| Formula | Space group | Case | Functional | Density of states within about 0.4 eV of the Fermi level [states/eV per atom] |
|---|---|---|---|---|
| tetragonal Zn4AgBa2Ge3 | P-4m2, no. 115 | magnesium dopant on a silver site (MgAg), 1-in-4 replacement | DFT-HSE06 | 0.273 |